V_O with 2 added F near the a-HfO2/a-InGa3Zn2O8 interface, at a depth of 2.0 Å in amorphous HfO2 from interface 1 by hybrid DFT (HSE06) (remark: one site in one model; includes a wider rearrangement of the stack; a lower structure may be missing; not checked against measurements) -> binding energy (positive if bound) relative to 2 free F atoms (charge +2 before and after) 5.31 eV, binding energy (positive if bound) relative to 2 free F atoms (Fermi level at the VBM of amorphous InGa3Zn2O8) 5.31 eV, binding energy (positive if bound) relative to 2 free F atoms (Fermi level at mid-gap of amorphous InGa3Zn2O8) 5.31 eV, binding energy (positive if bound) relative to 2 free F atoms (Fermi level at the CBM of amorphous InGa3Zn2O8) 7.54 eV